With HSE06+rVV10 on r2SCAN+rVV10 geometries, we obtain for Na/1H-WS₂ free-standing monolayer with one S2 double vacancy, both S atoms of a column removed (one Na atom) (remark: the same calculation in r2SCAN+rVV10 missed its lab check) a depth of the deepest binding site below the free-atom energy (positive if bound) of 2.18 eV, an energy at the top of the pass-through barrier, relative to the atom far from the sheet of 5.13 eV, an energy at the most stable site relative to an adatom on the pristine sheet of -1.22 eV and a transition-state energy for passing through the sheet, relative to an adatom on the pristine sheet of 6.09 eV.
Calculations on one Cd atom on unsupported monolayer h-BN with one missing N atom with rev-vdW-DF2 on r2SCAN+rVV10 geometries (remark: the same calculation in r2SCAN+rVV10 missed its lab check) yield a depth of the deepest binding site below the free-atom energy (positive if bound) of 0.28 eV, an energy at the top of the pass-through barrier, relative to the atom far from the sheet of 4.68 eV, an energy at the most stable site relative to an adatom on the pristine sheet of -0.15 eV and a transition-state energy for passing through the sheet, relative to an adatom on the pristine sheet of 4.81 eV.
With HSE06+rVV10 on r2SCAN+rVV10 geometries, we obtain for a single Mo atom on unsupported pristine trigonal-prismatic (1H) monolayer MoS₂ at 6% equibiaxial tensile strain (remark: the same calculation in r2SCAN+rVV10 missed its lab check) a depth of the deepest binding site below the free-atom energy (positive if bound) of 4.18 eV.
Calculations on the substitutional Cu-Cu pair on Al sites in Al (aluminium) (Fm3̄m) (108-site supercell, 4.01 Å apart, on lattice sites 3.99 Å apart, sharing 4 host neighbours) with r2SCAN (remark: this method missed its lab check on indium's pairs in Cu and Ag; may not be converged with the k-mesh) yield an Eb (positive if bound) of 0.005 eV.
With PBEsol on rescaled r2SCAN geometries, we obtain for the B_i-N_i defect pair in Cu (copper) (Fm3̄m) (108-site supercell, 3.85 Å apart, sharing 1 host neighbour, B beside 6 Cu, N beside 6 Cu) (remark: not checked against measurements; the lone B has another site of nearly the same energy) an Eb (positive if bound) of 0.140 eV.
With r2SCAN+rVV10, we obtain for Pd adatom on a free-standing 1H-MoTe₂ monolayer containing a single top-layer Te vacancy (remark: this method missed its lab check) a depth of the deepest binding site below the free-atom energy (positive if bound) of 4.77 eV, an energy at the top of the pass-through barrier, relative to the atom far from the sheet of -1.49 eV, an energy of the Pd atom at its global minimum site, bulk Pd as reference of -0.33 eV, a ΔETS for passing through the sheet (ref. bulk Pd) of 2.95 eV, an energy at the most stable site relative to an adatom on the pristine sheet of -1.90 eV and a transition-state energy for passing through the sheet, relative to an adatom on the pristine sheet of 1.39 eV.
With RPBE on r2SCAN+rVV10 geometries, we obtain for individual Y atom on a free-standing 1H-MoSe₂ membrane with a single-atom Mo vacancy (remark: the same calculation in r2SCAN+rVV10 missed its lab check) a depth of the deepest binding site below the free-atom energy (positive if bound) of 8.80 eV, an energy at the top of the pass-through barrier, relative to the atom far from the sheet of -5.00 eV, an energy at the most stable site relative to an adatom on the pristine sheet of -7.40 eV and a transition-state energy for passing through the sheet, relative to an adatom on the pristine sheet of -3.60 eV.
Calculations on single Ga atom on freestanding pristine monolayer 1T-TiS₂ with RPBE on r2SCAN+rVV10 geometries (remark: the same calculation in r2SCAN+rVV10 missed its lab check) yield a depth of the deepest binding site below the free-atom energy (positive if bound) of 2.47 eV and an energy at the top of the pass-through barrier, relative to the atom far from the sheet of 0.75 eV.
Calculations on K/1H-WSe₂ free-standing monolayer with one Se2 double vacancy, both Se atoms of a column removed (one K atom) with HSE06+rVV10 on r2SCAN+rVV10 geometries (remark: the same calculation in r2SCAN+rVV10 missed its lab check) yield a depth of the deepest binding site below the free-atom energy (positive if bound) of 2.41 eV and an energy at the most stable site relative to an adatom on the pristine sheet of -1.27 eV.
Calculations on a single Al adatom on free-standing pristine monolayer h-BN under 6% biaxial tensile strain with rev-vdW-DF2 on r2SCAN+rVV10 geometries (remark: the same calculation in r2SCAN+rVV10 missed its lab check) yield a depth of the deepest binding site below the free-atom energy (positive if bound) of 0.49 eV and an energy at the top of the pass-through barrier, relative to the atom far from the sheet of 2.36 eV.
With r2SCAN+rVV10, we obtain for Cu adatom on free-standing single-layer 1H-MoS₂ containing three empty S columns about one ring (remark: this method missed its lab check) a depth of the deepest binding site below the free-atom energy (positive if bound) of 3.98 eV, an energy at the top of the pass-through barrier, relative to the atom far from the sheet of -2.70 eV, an energy of the Cu atom at its global minimum site, bulk Cu as reference of 0.16 eV, a ΔETS for passing through the sheet (ref. bulk Cu) of 1.43 eV, an energy at the most stable site relative to an adatom on the pristine sheet of -2.20 eV and a transition-state energy for passing through the sheet, relative to an adatom on the pristine sheet of -0.92 eV.
Calculations on a lone palladium (Pd) atom on free-standing monolayer h-BN with a six-atom vacancy (one ring) singly H-terminated at each of 6 rim atoms with r2SCAN+rVV10 (remark: this method missed its lab check) yield a depth of the deepest binding site below the free-atom energy (positive if bound) of 1.64 eV, an energy at the top of the pass-through barrier, relative to the atom far from the sheet of -1.62 eV, an energy of the Pd atom at its global minimum site, bulk Pd as reference of 2.80 eV, a ΔETS for passing through the sheet (ref. bulk Pd) of 2.82 eV, an energy at the most stable site relative to an adatom on the pristine sheet of -0.34 eV and a transition-state energy for passing through the sheet, relative to an adatom on the pristine sheet of -0.33 eV.
Calculations on a single Rh adatom on free-standing pristine monolayer h-BN under 4% biaxial tensile strain with rev-vdW-DF2 on r2SCAN+rVV10 geometries (remark: the same calculation in r2SCAN+rVV10 missed its lab check) yield a depth of the deepest binding site below the free-atom energy (positive if bound) of 1.62 eV and an energy at the top of the pass-through barrier, relative to the atom far from the sheet of 3.20 eV.
Calculations on one Rh atom on free-standing graphene with a divacancy whose 4 rim atoms are replaced by N and O in turn with RPBE on r2SCAN+rVV10 geometries (remark: the same calculation in r2SCAN+rVV10 missed its lab check) yield a depth of the deepest binding site below the free-atom energy (positive if bound) of 2.68 eV, an energy at the top of the pass-through barrier, relative to the atom far from the sheet of -1.36 eV, an energy at the most stable site relative to an adatom on the pristine sheet of -1.78 eV and a transition-state energy for passing through the sheet, relative to an adatom on the pristine sheet of -0.46 eV.
Calculations on one potassium adatom on unsupported graphene with a 555–777 reconstructed divacancy with r2SCAN+rVV10 (remark: this method missed its lab check) yield a depth of the deepest binding site below the free-atom energy (positive if bound) of 2.66 eV, an energy at the top of the pass-through barrier, relative to the atom far from the sheet of 9.32 eV, an energy of the K atom at its global minimum site, bulk K as reference of -1.74 eV, a ΔETS for passing through the sheet (ref. bulk K) of 10.25 eV, an energy at the most stable site relative to an adatom on the pristine sheet of -1.21 eV and a transition-state energy for passing through the sheet, relative to an adatom on the pristine sheet of 10.78 eV.
Calculations on one vanadium adatom on unsupported graphene with a 555–777 reconstructed divacancy with r2SCAN+rVV10 (remark: this method missed its lab check) yield a depth of the deepest binding site below the free-atom energy (positive if bound) of 2.87 eV, an energy at the top of the pass-through barrier, relative to the atom far from the sheet of -0.01 eV, an energy of the V atom at its global minimum site, bulk V as reference of 2.04 eV, a ΔETS for passing through the sheet (ref. bulk V) of 4.90 eV, an energy at the most stable site relative to an adatom on the pristine sheet of -1.79 eV and a transition-state energy for passing through the sheet, relative to an adatom on the pristine sheet of 1.07 eV.
With rev-vdW-DF2 on r2SCAN+rVV10 geometries, we obtain for one Ir atom on substrate-free monolayer 1H-MoS₂ with a Mo-centred vacancy including three of its first-shell S atoms (cut from the top face) (remark: the same calculation in r2SCAN+rVV10 missed its lab check) a depth of the deepest binding site below the free-atom energy (positive if bound) of 8.25 eV and an energy at the most stable site relative to an adatom on the pristine sheet of -4.79 eV.
Calculations on In/1H-TaS₂ free-standing monolayer with one S2 double vacancy, both S atoms of a column removed (one In atom) with rev-vdW-DF2 (remark: the same calculation in r2SCAN+rVV10 missed its lab check) yield a depth of the deepest binding site below the free-atom energy (positive if bound) of 2.92 eV, an energy at the top of the pass-through barrier, relative to the atom far from the sheet of -0.55 eV, an energy of the In atom at its global minimum site, bulk In as reference of -0.49 eV, a ΔETS for passing through the sheet (ref. bulk In) of 1.87 eV, an energy at the most stable site relative to an adatom on the pristine sheet of 0.27 eV and a transition-state energy for passing through the sheet, relative to an adatom on the pristine sheet of 2.63 eV.
Calculations on individual Ni atom on a free-standing 1H-WSe₂ membrane with a single-atom W vacancy with RPBE on r2SCAN+rVV10 geometries (remark: the same calculation in r2SCAN+rVV10 missed its lab check) yield a depth of the deepest binding site below the free-atom energy (positive if bound) of 5.90 eV and an energy at the most stable site relative to an adatom on the pristine sheet of -3.89 eV.
With RPBE on r2SCAN+rVV10 geometries, we obtain for one Cd adatom on unsupported graphene with a hexagonal hexavacancy, one whole carbon ring taken out (remark: the same calculation in r2SCAN+rVV10 missed its lab check) a depth of the deepest binding site below the free-atom energy (positive if bound) of 2.85 eV and an energy at the most stable site relative to an adatom on the pristine sheet of -2.96 eV.
With HSE06+rVV10 on r2SCAN+rVV10 geometries, we obtain for single Mo atom on freestanding pristine monolayer 1T-TiS₂ (remark: the same calculation in r2SCAN+rVV10 missed its lab check) a depth of the deepest binding site below the free-atom energy (positive if bound) of 4.38 eV and an energy at the top of the pass-through barrier, relative to the atom far from the sheet of -2.54 eV.
Calculations on one Mo atom on suspended single-layer 1H-WSe₂ with a vacancy cluster of one W plus its six nearest-neighbour Se atoms with rev-vdW-DF2 on r2SCAN+rVV10 geometries (remark: the same calculation in r2SCAN+rVV10 missed its lab check; the empty opening is metastable) yield a depth of the deepest binding site below the free-atom energy (positive if bound) of 7.23 eV, an energy at the top of the pass-through barrier, relative to the atom far from the sheet of -6.60 eV, an energy at the most stable site relative to an adatom on the pristine sheet of -6.40 eV and a transition-state energy for passing through the sheet, relative to an adatom on the pristine sheet of -5.77 eV.
Calculations on Na adatom on a free-standing 1H-WSe₂ monolayer containing a single top-layer Se vacancy with RPBE on r2SCAN+rVV10 geometries (remark: the same calculation in r2SCAN+rVV10 missed its lab check) yield a depth of the deepest binding site below the free-atom energy (positive if bound) of 1.46 eV, an energy at the top of the pass-through barrier, relative to the atom far from the sheet of 4.86 eV, an energy at the most stable site relative to an adatom on the pristine sheet of -1.29 eV and a transition-state energy for passing through the sheet, relative to an adatom on the pristine sheet of 5.03 eV.
Calculations on isolated Nb atom on a suspended pristine GaSe monolayer with RPBE on r2SCAN+rVV10 geometries (remark: the same calculation in r2SCAN+rVV10 missed its lab check) yield a depth of the deepest binding site below the free-atom energy (positive if bound) of 3.53 eV.